Computed values

Formula & System & Method & Remark & Segregation energy from a substitutional site in bulk Al3Sc (negative if bound) [eV] \\
\hline
Al on the Sc sublattice at the Σ5 (310)[001] symmetric tilt GB of Cu3Au-type Al$_3$Sc & Sc-site substitution 1.9 Å off the boundary plane, one antisite per 1.06 nm² of boundary & r²SCAN & not checked against measurements & -0.62 \\